Simulation summary

Q: What does DFT-r2SCAN give for Zr6CoCl15 (space group Im-3m)?
A: The strongest infrared line is 184 cm-1, the strongest infrared line's intensity is 3814 km/mol, the total infrared intensity is 6564 km/mol and the highest polar longitudinal frequency is 345 cm-1.